Calculated properties

| Formula | Space group | System | Theory | Remark | Result |
|---|---|---|---|---|---|
| Ni4 Pd1 Sc1 | F4̄3m | - | optPBE-vdW | - | formation energy -0.40 eV per atom |
| La5 N1 S4 | R3̄m | (112̄0) slab, 7.9 Å slab | PBEsol | - | density of states within about 0.2 eV of the Fermi level 0.622 states/eV per atom |
| Au4Cu | I4/mmm | (101) surface, 5.7 Å film | HSE06 | - | work function 4.94 eV |
| Ag1 Cu1 Mn4 Pt2 | C222 | - | r²SCAN | not the ground state | density of states within about 0.4 eV of the Fermi level 0.414 states/eV per atom; spin polarisation near the Fermi level -33.46 %; shear modulus (Hill average) 45.05 GPa; Young's modulus (Hill average) 121.3 GPa; largest spin moment on one atom 4.167 μB; energy of mixing from Mn2PtCu and Mn2PtAg in the I-4m2 structure 10.93 meV/atom |
| C1 Co1 N2 | P6₃/mmc | V_N× defect, simulation box of 32 atoms | r²SCAN | - | mean outward shift of the defect site's first shell of neighbours -0.592 Å; largest shift of a host atom 0.599 Å |
| Au1 In1 Ni2 | P4/mmm | - | r2SCAN+rVV10 | doubtful: the average over energy may be far from the value at the Fermi level itself, and can even change the other way | density of states within about 0.4 eV of the Fermi level 0.540 states/eV per atom |
| Hf1 Nb1 Ni2 Si4 | P4mm | - | LDA | doubtful | net magnetic moment 0.00 μB per atom |
| SrNi2Al9 | P6/mmm | - | rMGGAC | doubtful: the run may have ended in a false, metastable or unconverged electronic or spin state | density of states within about 0.4 eV of the Fermi level 0.282 states/eV per atom |